According to HSE06, the (010) surface of BaMgMnF7 (space group P21/c) (ending in F over F (out of 3 F), 2 F (out of 3 F) and Mg, from the bulk band edges) has an E$_{vac}$ − E$_{VBM}$ of 9.39 eV.

According to HSE06, the (11$\bar{2}$0) face of Ba$_{4}$RhO$_{6}$ (space group No. 167) (terminated by 2 Ba, with 2 O beneath, from the bulk band edges) has an E$_{vac}$ − E$_{VBM}$ of 3.21 eV.

According to r2SCAN+rVV10, the (01$\bar{1}$8) face of InGaAsP (space group No. 160) (GaAs-terminated, with InP beneath, from the bulk band edges) has an E$_{vac}$ − E$_{VBM}$ of 4.97 eV.

According to HSE06, the (100) face of natrolite (Na$_{2}$Al$_{2}$Si$_{3}$O$_{10}$·2H$_{2}$O) (terminated by half a layer of O, with SiOH, half a layer of O and O beneath, from the bulk band edges) has an E$_{vac}$ − E$_{VBM}$ of 8.24 eV.